{"formula": "cesium potassium thallium chloride (CsK2TlCl4)", "sg": "P2/m, #10", "xc": "r2SCAN+rVV10", "electron mass (along b) [m_e]": 0.60, "electron mass (at 19° from c) [m_e]": 0.78, "electron mass (at 19° from the normal to the bc plane) [m_e]": 1.0}
{"formula": "KNa3Pa2S6", "sg": "C2/m", "xc": "DFT-r2SCAN", "electron mass (along b) [m_e]": 4.6, "electron mass (along c) [m_e]": 5.7}
{"formula": "LaBi4Fe5O15", "sg": "P1", "xc": "r2SCAN+U", "electron mass (at 8° from the normal to the ac plane) [m_e]": 3.7, "electron mass (at 2° from a) [m_e]": 4.5}
{"formula": "AlAuAt4", "sg": "I-4, #82", "xc": "r2SCAN+rVV10", "electron mass (in the ab plane) [m_e]": 0.18, "electron mass (along c) [m_e]": 0.22}